Computed values

Compound, System, Theory, Remark, Result
substitutional N on the As site at the In0.5Al0.5As/In0.5Ga0.5As(001) interface, impurity sheet density 1.44×10¹⁴ cm⁻², HSE06, -, segregation energy (from the interior of In0.5Ga0.5As) -0.66 eV; segregation energy (from the interior of In0.5Al0.5As) -0.01 eV; partition energy (inside In0.5Al0.5As less inside In0.5Ga0.5As) -0.64 eV; shift of the band offsets (In0.5Al0.5As less In0.5Ga0.5As) 0.02 eV
Co(0001)/MgSiN2(100) interface, -, r²SCAN+rVV10 with HSE06 band edges, -, electron barrier 3.20 eV
YPt2(100) (Fd-3m) contact on SiO2(001) (I-42d), -, r²SCAN+rVV10 with HSE06 band edges, this method failed a lab check: a barrier's change between two metals on one substrate, electron barrier 1.90 eV; hole barrier 5.93 eV
V3Pt–Ge(001) interface, -, r²SCAN with HSE06 band edges, this method failed its lab check, electron barrier 0.66 eV; hole barrier 0.00 eV
LaLuO3(001) (Pnma)/RuAl(110) (Pm-3m), -, r²SCAN+rVV10, this method missed its lab check, electronic permittivity of the film along the normal 4.51
P63/mmc V2AlC(0001) on F-43m ZrCoBi(110), -, r²SCAN+rVV10, -, shortest distance across 2.41 Å; interface dipole 1.28 eV
single-layer α-In2Se3 (octahedral In down) supported on Ir(111), -, r²SCAN+rVV10, the sheet didn't stay whole, unrelaxed work of separation 1.783 J/m²; spacing 2.417 Å; work function of the contact 5.633 eV; change of vacuum level on adding the sheet -1.616 eV
substitutional As on the Ge site at the PdGe(001)/Ge(111) interface, impurity sheet density 1.2×10¹⁴ cm⁻², HSE06, the reference site may not be converged; an idealized interface; the same calculation in r2SCAN failed its lab check, segregation energy (from the interior of Ge) -1.01 eV; segregation energy (from the interior of PdGe) -0.60 eV; partition energy (inside PdGe less inside Ge) -0.41 eV
I41md NbAs(101) on P63/mmc Ti2AlN(0001), -, r²SCAN+rVV10, -, work of separation 3.99 J/m²; shortest distance across 2.36 Å; contact potential -0.44 eV
CdS(110) (F-43m)/NiFe2O4(100) (Imma) [spinel (110)] interface, -, r²SCAN+rVV10 with HSE06 band edges, -, valence offset (film less substrate) -0.03 eV; conduction offset (film less substrate) -0.44 eV
ZrW2(100) (Fd-3m) contact on Si(100) (Fd-3m), -, r²SCAN+rVV10 with HSE06 band edges, this method failed a lab check: a barrier's change between two metals on one substrate, electron barrier 0.31 eV; hole barrier 0.81 eV
In on AlN(10-10), -, r2SCAN, -, interface energy 1.88 J/m²
CdSe(110) (F-43m)/CuAlS2(110) (I-42d), -, r²SCAN+rVV10, -, work of separation 0.50 J/m²; shortest distance across 2.50 Å; interface dipole -0.50 eV
LaOF(001) (P4/nmm)/Fe(100) (Im-3m), -, r²SCAN+rVV10, this method missed its lab check, electronic permittivity of the film along the normal 3.15
MoSi2(110) (I4/mmm)/SrBi2Ta2O9(100) (Cmc21), -, r²SCAN+rVV10, this method failed a lab check: work of separation, work of separation 1.73 J/m²
RuO2(100) (P42/mnm)/In(001) (I4/mmm), -, r²SCAN+rVV10, -, work of separation 1.74 J/m²; shortest distance across 2.06 Å; contact potential 1.65 eV
Pt in place of Sc at the interface of Sc3Si5(11-20) on Si(001), 1.12×10¹⁴ per cm², r2SCAN, another sort of site lies lower; an idealized interface; this method failed its lab check, "energy relative to the main interface site (in place of Si, in the interior of Si) 1.65 eV; energy relative to the main interface site (in place of Si, in the first atomic layer of Sc3Si5) -0.74 eV; energy relative to the main interface site (in place of Sc, in the second atomic layer of Sc3Si5) 0.90 eV; energy relative to the main interface site (in place of Sc, in the interface) 0.00 eV; energy relative to the main interface site (in place of Sc, in the interior of Sc3Si5) 0.91 eV; energy relative to the main interface site (in place of Si, in the interior of Sc3Si5) -0.71 eV"
"largely disordered CaMo on top of amorphous HfSiO4, with 7 interfacial O atoms per nm²", -, r2SCAN, a learned potential made the glass; this method failed its lab check, effective work function 3.637 eV
TeO2(101) (P41212)/Zn2SiO4(21-31) (R-3), -, r²SCAN+rVV10, -, work of separation 0.77 J/m²; shortest distance across 1.97 Å; interface dipole -0.77 eV
"largely disordered CdHf on top of amorphous ZrO2, with 2 interfacial O atoms per nm²", -, r2SCAN, a learned potential made the glass, work function of the parted electrode 3.968 eV; unrelaxed work of separation 4.181 J/m²
Sr0.5Pb0.5Zr0.5Sn0.5O3/La0.5Bi0.5Sc0.5In0.5O3 on KTaO3(001), -, a dielectric-dependent hybrid + SOC, this method failed a lab check: barrier for electrons, electron barrier from the first layer into the second 0.149 eV
Nb(100) (Im-3m) contact on ZnGeN2(010) (Pna21), -, r²SCAN+rVV10 with HSE06 band edges, this method failed a lab check: a barrier's change between two metals on one substrate, electron barrier 0.91 eV; hole barrier 2.35 eV
Fm-3m ZrO2(111) on I-42d MgGeAs2(100), -, r²SCAN+rVV10 with HSE06 band edges, -, valence offset (film less substrate) -3.29 eV; conduction offset (film less substrate) 0.19 eV
P-421m BaTe3(001) on Pnnm FeP2(101), -, r²SCAN+rVV10, -, work of separation 1.05 J/m²; shortest distance across 2.56 Å; interface dipole 0.19 eV